DFT results

When the (01-12) facet of AuPt$_2$Sb$_2$Sc$_3$Sn (P3m1, No. 156) is calculated with DFT (r2SCAN) (remark: may be polar), the surface energy is 1.38 J/m2.
When the (210) facet of MgO$_2$V (P4/mmm, No. 123) is calculated with r2SCAN+U (remark: may be polar), the surface energy is 1.72 J/m2.
When the (001) facet of NNb$_{12}$Zr$_2$ (P4mm, No. 99) is calculated with DFT (r2SCAN), the surface energy is 1.68 J/m2.
We ran DFT (r2SCAN) on the (101) facet of Al$_3$GaP$_2$S$_3$ (P2$_1$, No. 4) (remark: perhaps lowered by a distortion) and found that its surface energy is 0.60 J/m2.
We ran r2SCAN+rVV10 on the (100) facet of As$_2$GeLi$_2$ (Fdd2, No. 43) and found that its surface energy is 0.66 J/m2.
When the (331) surface of CaCdSi (F-43m) is calculated with r2SCAN+rVV10, the surface energy is 0.85 J/m2.
We ran r2SCAN+rVV10 on the (101) facet of AlOsP (Aea2, No. 41) (remark: may be polar) and found that its surface energy is 1.80 J/m2.
We ran DFT (r2SCAN) on the (001) surface of HfSnO4 (P21/c) and found that its surface energy is 1.52 J/m2.
We ran DFT (r2SCAN) on the (021) facet of AlNb$_4$PtTa$_2$ (Pmmm, No. 47) and found that its surface energy is 2.56 J/m2.
When the (2-1-11) facet of N$_{24}$Ta$_{16}$TiZr$_3$ (P312, No. 149) is calculated with DFT (r2SCAN), the surface energy is 2.51 J/m2.
When the (11-1) facet of lead metatantalate (PbTa$_2$O$_6$) (C2/c, No. 15) is calculated with DFT (r2SCAN), the surface energy is 0.81 J/m2.
When the (110) facet of Al$_2$MgP$_4$Si (I-42m, No. 121) is calculated with r2SCAN+rVV10, the surface energy is 1.10 J/m2.
We ran DFT (r2SCAN) on the (121) surface of Ca2GeO4 (Pnma) and found that its surface energy is 1.11 J/m2.
When the (110) facet of CuNi$_6$O$_{12}$ (Imm2, No. 44) is calculated with DFT (r2SCAN), the surface energy is 1.32 J/m2.
We ran DFT (r2SCAN) on the (201) facet of CsRbTe$_3$Zr (Pbcm, No. 57) and found that its surface energy is 0.19 J/m2.
When the (10-10) facet of platinum monoboride (PtB) (P-3m1, No. 164) is calculated with DFT (r2SCAN), the surface energy is 1.63 J/m2.